Computed values

Task: estimate the r2SCAN result for the (110) face of Ir₅CoAl₄ (space group #123) (6.3 Å film).
Answer: net moment 0.31 μB per atom

Task: estimate the r2SCAN result for the point defect S(As) (8-fold site) in CsMg₄As₃ (space group #123) (1 in 12).
Answer: substitution energy 0.40 eV

Task: estimate the PBEsol result for the point defect Si(C) (site 5 of 5) in ordered Ta₀.₂Nb₁.₈C (space group #156) (6.67% Si).
Answer: density of states within about 0.4 eV of the Fermi level 0.527 states/eV per atom

Q: What does PET-OMat-S (machine-learned potential) give for the neutral point defect V(Sn) (site 1 of 3) in ordered Sn₀.₅Ge₀.₅Te (space group #5) (36-atom cell, from the pure elements)?
A: The defect formation energy is 0.57 eV.

Task: estimate the HSE06 result for the (110) face of La₃AuS₆ (space group #2) (7.1 Å film).
Answer: calculated band gap 1.73 eV

Task: estimate the vdW-DF2 result for the neutral point defect Ti(V) (next to 4 Ir and 4 V) in TiV₂Ir (space group #216) (32-atom cell).
Answer: density of states within about 0.4 eV of the Fermi level 0.913 states/eV per atom

Q: What does r2SCAN give for the (0001) face of NiGeO₃ (space group #148) (4.5 Å film)?
A: The electron affinity is 3.51 eV.

Task: estimate the PBEsol result for Sr₂MgZnBi₄ (space group #119).
Answer: elastic constant C44 22.36 GPa, Poisson's ratio (Hill average) 0.227, longitudinal speed of sound in a polycrystal 2.983 km/s, transverse speed of sound in a polycrystal 1.773 km/s and elastic Debye temperature 189.0 K